Computed values

When a (11-20)-oriented surface of Co1 Cu6 Ni1 (space group R3m) (d_slab = 6.2 Å) is calculated with DFT-PBEsol, the surface energy γ is 2.12 J/m^2. We ran DFT-HSE06 on a (010)-oriented surface of Cu2 Ni3 Sn2 (space group Cm) (d_slab = 5.8 Å) (remark: doubtful: it includes the strain energy of another functional's geometry) and found that its surface energy γ is 1.06 J/m^2. We ran HISS on a (110)-oriented surface of S5 Sc6 (space group C2/m) (d_slab = 5.2 Å) (remark: doubtful: it includes the strain energy of another functional's geometry) and found that its surface energy γ is 1.15 J/m^2. When the (100) surface of La2Ni3Si2 (space group C2/m) (9.5 Å film) is calculated with DFT (LDA) (remark: doubtful: it includes the strain energy of another functional's geometry), the surface energy γ is 1.41 J/m^2. When a (010)-oriented surface of Cu2 Hf1 S3 (space group P21/m) (d_slab = 5.5 Å) is calculated with DFT-HSE06, the surface energy γ is 0.66 J/m^2. When the (001) surface of AuInTe2 (space group I-42m) (13.8 Å film) is calculated with DFT (LDA) (remark: doubtful: it includes the strain energy of another functional's geometry), the surface energy γ is 0.13 J/m^2. We ran SevenNet-0 (machine-learned potential) on a (100)-oriented surface of Ga2 La1 Pd1 Zn1 (space group I-4m2) (d_slab = 8.7 Å) and found that its surface energy γ is 0.84 J/m^2. When In1 P1 (F-43m) is measured, the surface energy is 0.86 J/m² ((110) face, fracture surface energy). We ran OFR2 on a (100)-oriented surface of In1 P1 (space group P42/mnm) (d_slab = 10.8 Å) (remark: doubtful: it includes the strain energy of another functional's geometry) and found that its surface energy γ is 0.46 J/m^2.